Computed values

| Compound | Theory | Remark | Result |
|---|---|---|---|
| a-HfO₂ with an InZr metal gate | r²SCAN | a learned potential made the glass; this method failed a lab check: effective work function on HfO₂ | effective work function 3.596 eV |
| In0.5Ga0.5P/In0.25Al0.75As0.75P0.25 on GaAs(001) | HSE06 + SOC | - | barrier height for electrons going from In₀.₅Ga₀.₅P to In₀.₂₅Al₀.₇₅As₀.₇₅P₀.₂₅ 0.006 eV; barrier height for holes going from In₀.₅Ga₀.₅P to In₀.₂₅Al₀.₇₅As₀.₇₅P₀.₂₅ -0.039 eV; calculated band gap Eg of In₀.₅Ga₀.₅P 1.940 eV; calculated band gap Eg of In₀.₂₅Al₀.₇₅As₀.₇₅P₀.₂₅ 1.907 eV |